Simulation summary

HSE06 run on sillimanite (Al2SiO5) finished: static εr = 7.0 [measured: static permittivity = 9.29 (sillimanite)]
HSE06 run on ZB gallium monoarsenide finished: computed min. direct gap = 1.29 eV, calculated density = 5.24 g/cm^3, energy relative to competing phases = -451 meV/atom [measured: band gap = 1.43 eV (zincblende), density = 5.32 g/cm³ (semi-insulating)]